Simulation summary

GGA-PBEsol gives NaCdPO4 (space group I-4) (+3% biaxial strain in the (100) plane) (remark: without LO-TO splitting) a highest-frequency Γ mode without LO–TO splitting of 988 cm^-1.